DFT results

We ran rev-vdW-DF2 on the reaction Sc(Me-amd)3(g) + 3/2 [AlH(CH3)2]2(g) → Al3Sc(s) + 3 CH3CHNCH3(g) + 3/2 C2H4(g) + 3 HCN(g) + 3 H2(g) + 3 CH4(g) (Me-amd: N,N'-dimethylacetamidinate) (remark: this method missed its lab check, putting depositions too far uphill) and found that its electronic energy of reaction is 8.60 eV, its reaction free energy ΔG(T = 200 °C, pi = 1 bar for each gas) is 0.97 eV, its reaction free energy ΔG(T = 300 °C, pi = 1 bar for each gas) is -0.45 eV and its reaction free energy ΔG(T = 400 °C, pi = 1 bar for each gas) is -1.85 eV.
We ran r²SCAN+rVV10 on a freestanding (101)-oriented tetragonal Hf0.5Zr0.5O2 (P42/nmc) thin film with a thickness of 3 cation layers (indexed on a 3.6 × 3.6 × 5.2 Å cell, Hf and Zr in alternate planes, in-plane lattice relaxed, with areas as cut, bare) (remark: not checked against measurements; the film left that phase as it relaxed, and what it became depends on the search) and found that its distance between cation planes 1 and 2, counting inward from the surface (average of top and bottom faces) is 3.030 Å.
We ran transition-state theory on rev-vdW-DF2//r²SCAN+rVV10 on the reaction [C2H5S]* + Ru(tmm)(CO)3 → [C2H5S]Ru(tmm)(CO)2* + CO (Ru(tmm)(CO)3 = tricarbonyl(trimethylenemethane)ruthenium) at a full inhibitor layer of ethanethiol (bound by EtSH → C2H5S* + ½ H2; 6.1 per nm²), less one molecule per cell, on bare Cu(111) slab (surface cell area 1.48 nm², p = 10 Pa) (remark: not checked against measurements; from a constrained structure, not a true saddle; with estimated vibrations) and found that its log10 of the site-normalised net rate (s⁻¹) at 150 °C, parallel reactions not considered is -20.9, its log10 of the site-normalised net rate (s⁻¹) at 250 °C, parallel reactions not considered is -17.0 and its log10 of the site-normalised net rate (s⁻¹) at 350 °C, parallel reactions not considered is -14.4.
We ran HISS on a Si dangling bond (backed by one Ge, one O and one Si) near the interface of HfO2/SiO2 on Si0.5Ge0.5(001) strained to Si (0.7 Å into the Si0.5Ge0.5 from interface 1, the upper (001) face of Si0.5Ge0.5 against SiO2, total charge 0, reaction: Si• + H2 → Si-H + H) (remark: one path at one site in one model; the released atom ends up bonded, not free; the same calculation in HSE06 missed its lab check) and found that its relative energy of the initial state (zero: separated neutral dangling bond and H2 gas molecule) is 0.10 eV, its relative energy of the transition state (zero: separated neutral dangling bond and H2 gas molecule) is 1.16 eV, its energy of the reaction-path end point relative to the neutral dangling bond and H2 at infinite separation is 0.27 eV and its ΔE(∞), reactants and products each at infinite separation is 0.92 eV.
We ran CCSD(T)//PBE0-D3(BJ) on the gas-phase reaction Ir(Me-amd)(cod) → Ir(cod) + Me-amd (Me-amd: N,N'-dimethylacetamidinato, cod: 1,5-cyclooctadiene) (remark: not checked against measurements; the program warned about an electronic state) and found that its reaction enthalpy for bond cleavage at 298 K is 487.7 kJ/mol.
We ran rev-vdW-DF2 on the reaction TaF3* → TaF2* + F* on N-terminated ε-TaN(10-11) and found that its d(Ta–F) at the transition state for the bond being cleaved is 2.92 Å, its rigid-slab imaginary frequency at the first-order saddle point, given as a positive number is 104 cm⁻¹, its net atomic Bader charges summed over the adsorbate in the transition state is -0.21 e and its ZPE correction to Ea,fwd is -0.01 eV.
When an ordered monolayer of the phosphonic acid C12H27O3P (R-PO(OH)2 → RPO3H* + ½ H2, R = dodecyl) on bare Co(0001) (3.81 molecules per nm², 1 per cell) is calculated with optB88-vdW on rev-vdW-DF2 geometries (remark: this kind of calculation missed its lab check; such changes were mostly too negative; noisy by about 0.05 eV), the work function shift ΔΦ on coating is -1.43 eV.
We ran rev-vdW-DF2 on an antiparallel-stacked HfSe2 bilayer (interlayer sliding, AbC AcB → AbC BaC) (biaxial strain of +4%, stacking sequence read from the bottom up, capital letters denote anions) (remark: not checked against measurements) and found that its unit-cell parameter frozen at the single-layer value for the imposed strain is 3.883 Å, its change in electrostatic potential difference across the slab (vacuum above minus vacuum below) is -91.6 mV, its switchable 2D polarization (half the absolute change in out-of-plane dipole moment per unit area) is 0.405 pC/m, its monolayer (1L) 2D stiffness C11 is 56.4 N/m and its monolayer (1L) 2D stiffness C12 is 5.7 N/m.